Calculated properties

Within r2SCAN meta-GGA, InAs (F-43m) with Be on 3.12% of the In sites (5.6×10²⁰ cm⁻³) (periodic array of neutral dopants, at the undoped r2SCAN+rVV10 lattice, no spin-orbit coupling) (remark: the same calculation in HSE06 missed its lab check) is found to have a computed bandgap shift upon doping, measured between the host-like band edges of 0.039 eV. gas-phase negative ion production via e⁻ + CF3CF=CHF → CF3CFCH + F⁻ (parent molecule: (Z)-1,2,3,3,3-pentafluoropropene) was studied in B2GP-PLYP-D3(BJ)//ωB97X-D3(BJ) (remark: not checked against measurements), where its thermochemical reaction threshold ΔE(0 K) equals 1.82 eV.